Simulation summary

cubic CoSi2 (Fm-3m), fluorite-type structure, in tension along [100], other stresses relaxed; r2SCAN meta-GGA (remark: run without spin, though a magnetic state lies lower at the highest stress; past the first instability in r2SCAN); spacing of the Si-Si neighbours stretched most by the load at 15% strain in tension 3.055 Å; spacing of the Si-Si neighbours stretched most by the load at 17.5% strain in tension 3.121 Å; spacing of the Si-Si neighbours stretched most by the load at 20% strain in tension 3.188 Å; spacing of the Si-Si neighbours stretched most by the load at 22.5% strain in tension 3.254 Å; spacing of the Si-Si neighbours stretched most by the load at 25% strain in tension 3.320 Å; spacing of the Si-Si neighbours stretched most by the load at 27.5% strain in tension 3.387 Å
Si (Fd-3m), under a constant hydrostatic pressure of 8 GPa, in tension along [111], other stresses relaxed, stress and strain counted from the hydrostatic state; r2SCAN meta-GGA; spacing of the Si-Si neighbours stretched most by the load at 0% strain in tension 2.301 Å; spacing of the Si-Si neighbours stretched most by the load at 1% strain in tension 2.313 Å; spacing of the Si-Si neighbours stretched most by the load at 2.5% strain in tension 2.332 Å; spacing of the Si-Si neighbours stretched most by the load at 5% strain in tension 2.367 Å; spacing of the Si-Si neighbours stretched most by the load at 7.5% strain in tension 2.407 Å; spacing of the Si-Si neighbours stretched most by the load at 10% strain in tension 2.451 Å
MoSi2 (I4/mmm), C11b structure, under a constant hydrostatic tension of 2 GPa, in tension along [100], other stresses relaxed, stress and strain counted from the hydrostatic state; r2SCAN meta-GGA; spacing of the Si-Si neighbours stretched most by the load at 12.5% strain in tension 2.742 Å
orthorhombic TiSi2 (Fddd), C54 structure, axes b < a < c, in shear on (001) along [010], other stresses relaxed; r2SCAN meta-GGA (remark: past the first instability in r2SCAN); length of the most stretched Si–Si bond at 24.5% shear strain 2.782 Å; length of the most stretched Si–Si bond at 28% shear strain 2.836 Å
orthorhombic NiSi (Pnma), MnP-type structure, axes b < a < c, in tension along [010], other stresses relaxed; r2SCAN meta-GGA; spacing of the Si-Si neighbours stretched most by the load at 18.1% strain in tension 2.847 Å; spacing of the Si-Si neighbours stretched most by the load at 18.8% strain in tension 2.850 Å; spacing of the Si-Si neighbours stretched most by the load at 20% strain in tension 2.850 Å